Computed values

r2SCAN gives Ag2ZnGeS2Se2 (Fmm2) (remark: doubtful) a hole effective mass (harmonic mean over directions) of 0.243 m0.